First-principles data

- Ir4Hg3Si (I4/mmm): vdW-DF-cx volume 15.8 Å3/atom
- Sn₅S₂SeTe₂ (R3̄m), at 8 GPa: PBEsol volume 24.0 Å3/atom